{"compound": "near-interface Zn_Al in an a-Al2O3/a-InGa3Zn2O8 stack", "system": "0.2 Å into the amorphous Al2O3 from interface 2, at a site bonded to 4 O, Fermi level at the VBM of amorphous InGa3Zn2O8, against hcp Zn and fcc Al", "method": "HISS", "remark": "one site in one model; a hybrid's energy for a metal is a doubtful reference; not checked against measurements", "formation energy (charge +1) [eV]": 3.79, "formation energy (charge 0) [eV]": 5.96, "formation energy (charge -1) [eV]": 7.79}
{"compound": "the reaction Al(N(CH3)2)(EtCp)* → Al(N(CH3)2)* + (EtCp)* on Al/Co-terminated CoAl(110)", "method": "harmonic transition-state theory on RPBE//rev-vdW-DF2", "remark": "an adsorbate's ring lies on the surface, and has nearly left its metal; the program warned about an electronic state", "log10 of the forward rate constant in s⁻¹ (200 °C)": 12.5, "log10 of the forward rate constant in s⁻¹ (300 °C)": 12.8, "log10 of the forward rate constant in s⁻¹ (400 °C)": 13.0}
{"compound": "Ru2Al3", "space_group": "I4/mmm", "system": "tin dopant on an aluminum site (Sn_Al), lowest-energy inequivalent site, rich limits bounded by the elemental phases or spontaneous vacancy formation, competing compounds not considered", "method": "optB86b-vdW on r2SCAN geometries", "remark": "not checked against measurements", "solution energy (Ru-rich, Sn from bulk Sn) [eV]": 0.06, "solution energy (Al-rich, Sn from bulk Sn) [eV]": 1.17}
{"compound": "(10-10) surface of AlN, capped with one F per top-layer Al and one H per top-layer N, after removal of 1.1 N per nm² with 3 F put in place of each", "system": "surface unit cell of 0.93 nm²", "method": "RPBE//r2SCAN+rVV10", "remark": "a rebuilt layer, which a real surface needn't reach", "shift of the vacuum level from the unmodified surface (against the potential deep in the slab) [eV]": 0.29}
{"compound": "EtCp adsorbed on Ni/Si-terminated NiSi(111) precovered with 1.3 (EtCp) per nm²", "system": "1.54 nm² surface supercell", "method": "rev-vdW-DF2", "remark": "this method missed its lab check on clean surfaces; the clean surface's cell may differ in width", "change in adsorption energy from the clean surface (positive if weaker) [eV]": 0.18}
{"compound": "B4C", "space_group": "Cm", "system": "Te on C's site, on the 2a site with 6 B neighbours at a mean 1.74 Å, with the pure elements as reservoirs", "method": "r2SCAN with HSE06 band edges", "remark": "not converged with the cell's size; an unsure finite-size correction; not checked against measurements", "formation energy with Fermi level in mid gap [eV]": 8.37, "most stable charge with Fermi level in mid gap [e]": 2}
{"compound": "SiCl2N(CH3)2 adsorbed on the (110) facet of Mo5Si3 with Si as the terminating layer", "method": "rev-vdW-DF2", "net Bader charge on the adsorbate [e]": -0.32, "work function change on adsorption (one adsorbate per 1.01 nm²) [eV]": -0.12, "highest harmonic wavenumber of the adsorbate [cm-1]": 3045}
{"compound": "bixbyite In2O3", "system": "bismuth dopant on an indium site (Bi_In), charge +1, spin 1/2, on the In site with 6 O at a mean 2.19 Å, about C2 symmetry, nucleus: In with 6 O at 2.11 to 2.26 Å, 3.44 Å from the atom with the most spin, mean of 2 alike", "method": "HSE06", "remark": "the isotropic part lacks core polarization", "principal ¹¹⁵In hyperfine value (smallest in size) [MHz]": -14.4, "principal ¹¹⁵In hyperfine value (middle in size) [MHz]": -14.9, "principal ¹¹⁵In hyperfine value (largest in size) [MHz]": -15.8}
{"compound": "gaseous ZrCpF3", "system": "name: (cyclopentadienyl)trifluorozirconium", "method": "G0W0@ωB97X-D3(BJ)//ωB97X-D3(BJ)", "remark": "not checked against measurements", "binding energy of occupied level 1 (counted from the highest, with levels of like energy grouped) [eV]": 9.9, "binding energy of occupied level 2 (counted from the highest, with levels of like energy grouped) [eV]": 14.1, "binding energy of occupied level 3 (counted from the highest, with levels of like energy grouped) [eV]": 14.1, "binding energy of occupied level 4 (counted from the highest, with levels of like energy grouped) [eV]": 14.5, "binding energy of occupied level 5 (counted from the highest, with levels of like energy grouped) [eV]": 14.6, "binding energy of occupied level 6 (counted from the highest, with levels of like energy grouped) [eV]": 14.9}
{"compound": "the reaction Al(CH3CH(CH2)CH3)(acac)* → Al(CH3CH(CH2)CH3)* + acac* on Al/Cu-terminated η2-CuAl(001) (axes b < c < a)", "system": "acac: acetylacetonate", "method": "optB88-vdW//rev-vdW-DF2", "remark": "the same calculation in rev-vdW-DF2 missed its lab check", "activation barrier from the adsorbed reactant [eV]": 1.77}
{"compound": "free-standing wurtzite (P6_3mc) ZnO(0001) slab with 7 cation layers", "system": "2 × 2, OH⁻ and H⁺ adsorbed on the positive and negative faces respectively, 2 of each per cell, 1 Be for Zn per 36 Å² cell in the middle layers", "method": "r2SCAN on r2SCAN+rVV10 geometries", "remark": "not checked against measurements; sensitive to the arrangement of H; its sign can depend on which middle layer the dopants took", "change on doping in the vacuum-level step (polarization's positive face minus polarization's negative face) [eV]": 0.20}
{"compound": "the gas-phase protolysis In(CH3)2I + HI → In(CH3)I2 + CH4", "method": "transition-state theory with Eckart tunneling on CCSD(T)//ωB97X-D3(BJ)", "remark": "the same calculation in ωB97M-V missed its lab check on rates; its basis overbinds saddles with such heavy atoms, so the barrier is probably too low", "log10 of the rate constant in cm³ molecule⁻¹ s⁻¹ (100 °C, high-pressure limit)": -17.5, "log10 of the rate constant in cm³ molecule⁻¹ s⁻¹ (200 °C, high-pressure limit)": -16.6, "log10 of the rate constant in cm³ molecule⁻¹ s⁻¹ (300 °C, high-pressure limit)": -16.0, "log10 of the rate constant in cm³ molecule⁻¹ s⁻¹ (400 °C, high-pressure limit)": -15.6}
{"compound": "amorphous gallium zinc oxide with an atomic Ga:Zn ratio of 1:5", "system": "O atom (bonded to 4 Zn; 3.11 Å from the defect) at interstitial H (charge +1; as a hydroxyl; nearest metals Zn at 2.5 Å, Zn at 2.5 Å, Ga at 2.7 Å, Zn at 2.9 Å and Zn at 3.3 Å)", "method": "r2SCAN", "remark": "such values missed their lab check; a learned potential made the glass", "quadrupole coupling C_Q of ¹⁷O [MHz]": 3.07, "field-gradient asymmetry η": 0.02}
{"compound": "WCl5 adsorbed on a freestanding MoS2 monolayer with one S vacancy per 16 top-layer S sites", "system": "coverage 0.72 per nm², reacted: split into WCl4 (unbound) and Cl (on Mo), 1 W-Cl bond opened", "method": "HSE06-D3//r2SCAN+rVV10", "remark": "not checked against measurements; other products may be lower", "reactive adsorption energy from the gas (negative if exothermic) [eV]": -1.60}
{"compound": "amorphous In-Ga-Zn oxide (In:Ga:Zn = 10:1:1)", "system": "In atom (bonded to 5 O at 2.08 to 2.37 Å), defect-free, quenched sample 7", "method": "LAK on r2SCAN geometries", "remark": "such values missed their lab check, which had only other elements; a learned potential made the glass", "quadrupole coupling C_Q of ¹¹⁵In [MHz]": 216}
{"compound": "gas-phase ion-pair formation e⁻ + WCl5(OSiMe3) → WCl4(OSiMe3)⁺ + Cl⁻ + e⁻", "method": "PBE0-D3(BJ)//ωB97X-D3(BJ)", "remark": "not checked against measurements", "thermochemical threshold energy at 0 K [eV]": 6.48}